| compound | space group | theory | electronic DOS in a window of about ±0.2 eV centered on the Fermi energy [states/eV per atom] |
|---|---|---|---|
| Mg2CoAl | P63/mmc | MS-PBEl | 0.763 |